Ti2Sn (space group I4/mmm), (001) surface, 9.0 Å film
functional: BEEF-vdW
density of states within about 0.2 eV of the Fermi energy: 2.388 states/eV per atom